Calculated properties

1. (101)-oriented α-cristobalite SiO2 with 4.9 single surface silanol groups per square nanometer, etch step (*O)SiF3 + CHF3(g) → *OCHF2 + SiF4(g) (CHF3 breaking the last Si-O back bond; once the site has reacted with 2 HF), periodic slab with a lateral area of 1.63 nm²: r2SCAN+rVV10 vacuum-aligned HOMO level of the starting slab -8.26 eV, E_LUMO − E_vac of the slab before reaction -1.62 eV, change in surface-normal dipole per cell at the TS vs. the pre-reaction surface (outward positive) 0.07 e Å